Simulation summary

According to r2SCAN+rVV10, a single ruthenium adatom on Cu(111) whose surface layer is a quarter Mo (remark: not checked against measurements; the adatom is metastable, as it's lower once it enters or rearranges the surface; it may sink or react before it hops; the added element's arrangement is assumed) has an E<sub>a</sub> (exchange mechanism, adatom with surface atom) of 0.648 eV.